Computed values

orthorhombic GaMg (Cmmm) was studied in r²SCAN+D3(BJ), where its density of states within about 0.4 eV of the Fermi energy equals 0.306 states/eV per atom.

Within DFT (PBEsol), cubic Si4GeC3 (P-43m) is found to have a density of states within about 0.4 eV of the Fermi energy of 0.180 states/eV per atom, a highest Gamma-point phonon wavenumber of the calculated cell of 651.5 1/cm and an enthalpy of mixing ΔH_mix from the F-43m end members SiC and SiGe of 389.3 meV/atom.

tetragonal Mo2W2NbTa3 (I4mm) was studied in DFT (r2SCAN), where its density of states within about 0.4 eV of the Fermi energy equals 0.733 states/eV per atom, its highest Gamma-point phonon wavenumber of the calculated cell equals 247.6 1/cm and its enthalpy of mixing ΔH_mix from the P4/mmm end members Ta2WMo and Nb2WMo equals -0.452 meV/atom.

orthorhombic CdPt2Sc (Fmmm) was studied in DFT (r2SCAN), where its density of states within about 0.4 eV of the Fermi energy equals 0.340 states/eV per atom and its highest Gamma-point phonon wavenumber of the calculated cell equals 270.6 1/cm.

orthorhombic GaInMo2O8 (Imm2) was studied in DFT (PBEsol), where its density of states within about 0.4 eV of the Fermi energy equals 0.384 states/eV per atom, its spin polarisation near the Fermi level equals 38.02 % and its maximum local spin moment equals 0.674 μ_B.

Within hybrid DFT (HSE06), Mg2YSi2 (P4/mmm) is found to have a density of states within about 0.4 eV of the Fermi energy of 0.258 states/eV per atom.

Within DFT (r2SCAN), orthorhombic Al3HgZn2Sc6 (Cmmm) is found to have a density of states within about 0.4 eV of the Fermi energy of 0.589 states/eV per atom, a highest Gamma-point phonon wavenumber of the calculated cell of 307.0 1/cm and an enthalpy of mixing ΔH_mix from the P4/mmm end members Sc2ZnAl and Sc2HgAl of 6.208 meV/atom.

tetragonal Ir2HfY (P4/mmm) was studied in DFT (LDA), where its density of states within about 0.4 eV of the Fermi energy equals 0.666 states/eV per atom.